Calculated properties

Ti8PbSi3N4 (R-3m) | HISS (remark: doubtful: the cell and its end members may not have kept one structure) | alloy formation enthalpy from the R-3m parent compounds Ti2PbN and Ti2SiN: 39.65 meV/atom